Computed values

In$_{2}$Al$_{3}$As$_{3}$P$_{2}$ (space group Imm2, no. 44), at p = 2 GPa by r2SCAN -> theoretical band gap 1.56 eV
Ti3Mo2Pt (space group P4/mmm), at 6 GPa by rev-vdW-DF2 -> theoretical band gap 0.00 eV
K$_{4}$Se$_{3}$S (space group P3m1, no. 156) by r2SCAN -> theoretical band gap 1.40 eV
BNbO$_{4}$ (space group F$\bar{4}$3m, no. 216) by GW (G₀W₀@HSE06) -> theoretical band gap 7.15 eV
CaAl$_{2}$SnO$_{6}$ (space group R3, no. 146) by r2SCAN+D3(BJ) -> theoretical band gap 3.32 eV
CsRbTe2 (space group Pmc21), +2% biaxial strain in the (001) plane by HSE06 -> theoretical band gap 1.85 eV
PdAg$_{5}$ (space group Cmmm, no. 65), (100) in-plane biaxial strain of +2.4% by MS-B86bl -> theoretical band gap 0.00 eV
Cd$_{5}$SSe$_{3}$Te (space group R3m, no. 160) by GW (G₀W₀@r2SCAN) -> theoretical band gap 0.92 eV
PbO (space group I4/m), +1.2% shear strain between [100] and [001] by r2SCAN+rVV10 -> theoretical band gap 1.61 eV; vs expt.: unstrained PbO (phase not stated): band gap = 2.76 eV
HCoO$_{2}$ (space group Cmc2$_{1}$, no. 36) by RS-DDH -> theoretical band gap 2.80 eV
MgLaNO (space group Pmc2$_{1}$, no. 26) by HSE06 -> theoretical band gap 2.06 eV
MgZn2In2O6 (space group R3m), +2% biaxial strain in the (11-20) plane by HSE06 -> theoretical band gap 2.56 eV
ZnAl2SnP4 (space group I-42m) by PBEsol -> theoretical band gap 1.16 eV
pyrite-type PtSb2 (space group Pa-3), -2.25% biaxial strain in the (001) plane by HSE06 -> theoretical band gap 0.00 eV; vs expt.: unstrained PtSb2 (pyrite, Pa-3): band gap = 0.11 eV (little temperature dependence up to room temperature)
TaPt (space group P4/nmm, no. 129) by r2SCAN -> theoretical band gap 0.00 eV; vs expt.: TaPt (phase not stated): band gap = 0 eV (a metal, no gap)
Ta$_{2}$Co$_{3}$Cu (space group R$\bar{3}$m, no. 166), +4.5% shear, axes [0001] and [1$\bar{1}$00] by HSE06 -> theoretical band gap 0.00 eV